Within SevenNet-0 (machine-learned potential), TaSi [Pnma, #62] (+1% uniaxial strain parallel to [001]) is found to have a strain energy E_s of 0.851 meV/atom and a longitudinal stress in uniaxial tension (+) or compression (−) of 1.783 GPa. L12 TiPd3 [Pm-3m] (-1.5% uniaxial strain along [111]) was studied in PBEsol, where its strain energy E_s equals 3.330 meV/atom and its longitudinal stress in uniaxial tension (+) or compression (−) equals -4.972 GPa. Within PBEsol, wurtzite aluminium arsenide (-2.4% uniaxial strain parallel to [0001]) is found to have a strain energy E_s of 5.570 meV/atom and a longitudinal stress in uniaxial tension (+) or compression (−) of -3.216 GPa. Al2NP [P3m1] (+1.6% biaxial strain in the (11-20) plane) was studied in PBEsol, where its strain energy E_s equals 5.183 meV/atom and its average in-plane stress (tensile positive) equals 3.591 GPa. Within r2SCAN+D3(BJ), rock-salt SrSe [Fm-3m] (-3.6% biaxial strain in the (001) plane, other dimensions held) is found to have a strain energy E_s of 38.50 meV/atom and an average in-plane stress (tensile positive) of -5.845 GPa. SnSi₆C [P4̄2m, #111] (+2.4% equibiaxial strain in (001), other strain components zero) was studied in GFN1-xTB (tight binding), where its strain energy E_s equals 15.20 meV/atom and its average in-plane stress (tensile positive) equals 4.877 GPa. Within r²SCAN, Y₂Sc₃In₂N₇ [R3m, #160] ((0001) in-plane biaxial strain of -1.5%) is found to have a strain energy E_s of 7.947 meV/atom and an average in-plane stress (tensile positive) of -6.876 GPa. ZrMoN [P4/nmm] (+1% uniaxial strain along [110], other dimensions held) was studied in PET-OMat-S (machine-learned potential), where its strain energy E_s equals 1.886 meV/atom and its longitudinal stress in uniaxial tension (+) or compression (−) equals 4.340 GPa. Ge₅SiN₈ [F4̄3m, #216] ((111) in-plane biaxial strain of +1.5%) was studied in PET-OMat-S (machine-learned potential), where its strain energy E_s equals 7.579 meV/atom and its average in-plane stress (tensile positive) equals 7.986 GPa. NaLiCdO₂ [P3m1, #156] ((112̄0) in-plane biaxial strain of -1.5%) was studied in AM05, where its strain energy E_s equals 2.140 meV/atom and its average in-plane stress (tensile positive) equals -1.867 GPa. epsilon-Ti2N [P42/mnm] (-3% biaxial strain in the (110) plane, other dimensions held) was studied in MACE-MPA-0 (machine-learned potential), where its strain energy E_s equals 40.22 meV/atom and its average in-plane stress (tensile positive) equals -18.95 GPa. Within r²SCAN, brownmillerite Sr2In2O5 [Ima2] (-1.2% biaxial strain in the (100) plane) is found to have a strain energy E_s of 2.331 meV/atom and an average in-plane stress (tensile positive) of -2.009 GPa. Within PET-OMat-S (machine-learned potential), antiperovskite Sc3InN [Pm-3m] (-2.4% uniaxial strain along [110]) is found to have a strain energy E_s of 6.788 meV/atom and a longitudinal stress in uniaxial tension (+) or compression (−) of -5.177 GPa. Sc₃GaN₄ [Cmmm, #65] ((010) in-plane biaxial strain of -0.5%) was studied in PBEsol, where its strain energy E_s equals 0.754 meV/atom and its average in-plane stress (tensile positive) equals -2.063 GPa. Si2Ge3C [Imm2] (+1% biaxial strain in the (001) plane, other dimensions held) was studied in HSE06, where its strain energy E_s equals 2.699 meV/atom and its average in-plane stress (tensile positive) equals 2.375 GPa. Cd₃ZnTe₃S [Pmm2, #25] (-2% uniaxial strain parallel to [001]) was studied in PBEsol, where its strain energy E_s equals 0.979 meV/atom and its longitudinal stress in uniaxial tension (+) or compression (−) equals -0.512 GPa. Within r²SCAN, Cd4SSe3 [Pm] (+1.6% biaxial strain in the (001) plane, other dimensions held) is found to have a strain energy E_s of 5.158 meV/atom and an average in-plane stress (tensile positive) of 1.781 GPa. NiSi (nickel monosilicide) [Pmmn, #59] (sheared by +3.38% between the [001] and [010] axes) was studied in PET-OMat-S (machine-learned potential), where its strain energy E_s equals 4.709 meV/atom and its shearing stress equals 3.897 GPa. CdInAsS [R3m, #160] (-1.5% uniaxial strain parallel to [0001]) was studied in PBEsol, where its strain energy E_s equals 1.727 meV/atom and its longitudinal stress in uniaxial tension (+) or compression (−) equals -1.178 GPa. BaAg₂SiSe₄ [I4̄2m, #121] ((001) in-plane biaxial strain of +1.5%) was studied in r²SCAN, where its strain energy E_s equals 2.952 meV/atom and its average in-plane stress (tensile positive) equals 1.200 GPa. Within PBEsol, Sc2FeRuIn2 [Amm2] (+2.4% uniaxial strain along [100]) is found to have a strain energy E_s of 4.969 meV/atom and a longitudinal stress in uniaxial tension (+) or compression (−) of 3.816 GPa. Within PBEsol, LaBiAl₂O₆ [R3, #146] ((0001) in-plane biaxial strain of +2%) is found to have a strain energy E_s of 11.06 meV/atom and an average in-plane stress (tensile positive) of 7.921 GPa. Within r²SCAN, Mg₂SeTe [P4/mmm, #123] (sheared by +3.38% between the [100] and [001] axes) is found to have a strain energy E_s of 3.272 meV/atom and a shearing stress of 1.323 GPa. Within PET-OMAD-S (machine-learned potential), Cs₂PdH₄ [P4₂/mnm, #136] (uniaxial [001] strain of +3.6%, laterally clamped) is found to have a strain energy E_s of 1.606 meV/atom and a longitudinal stress in uniaxial tension (+) or compression (−) of 0.559 GPa. Within PET-OMAD-S (machine-learned potential), Rb2AuCl [Cmcm] (+1.2% uniaxial strain along [010]) is found to have a strain energy E_s of 0.313 meV/atom and a longitudinal stress in uniaxial tension (+) or compression (−) of 0.234 GPa. zinc-blende boron nitride (sheared by +2.25% between the [110] and [001] axes) was studied in SevenNet-l3i5 (machine-learned potential), where its strain energy E_s equals 3.265 meV/atom and its shearing stress equals 7.864 GPa. rhombohedral perovskite potassium niobium oxide (+0.5% uniaxial strain parallel to [11̄00]) was studied in PET-OMAD-S+D3(BJ) (machine-learned potential) (remark: doubtful: the cells may differ in a second way, such as a distortion that only some of them made, so their differences needn't come from the stated change), where its strain energy E_s equals -0.266 meV/atom and its longitudinal stress in uniaxial tension (+) or compression (−) equals 0.274 GPa. Hg4ZnSe2Te3 [R3m] (-3% biaxial strain in the (11-20) plane) was studied in LC-ωPBE+SOC, where its strain energy E_s equals 16.56 meV/atom and its average in-plane stress (tensile positive) equals -2.976 GPa. Within PBEsol, Mg₂Cd₂HgSeTe₄ [Cm, #8] ((010) in-plane biaxial strain of -3%) is found to have a strain energy E_s of 11.32 meV/atom and an average in-plane stress (tensile positive) of -1.825 GPa. Within CHGNet 0.3.0 (machine-learned potential), SrCuTeF [P4/nmm] (+2.4% uniaxial strain along [100]) is found to have a strain energy E_s of 1.533 meV/atom and a longitudinal stress in uniaxial tension (+) or compression (−) of 0.967 GPa. Within PBEsol, GaAlN₂ [P4/mmm, #123] ((100) in-plane biaxial strain of -2%) is found to have a strain energy E_s of 14.63 meV/atom and an average in-plane stress (tensile positive) of -13.03 GPa. HgMg3Te4 [Amm2] (+2% uniaxial strain along [001]) was studied in r2SCAN+D4, where its strain energy E_s equals 0.948 meV/atom and its longitudinal stress in uniaxial tension (+) or compression (−) equals 0.465 GPa.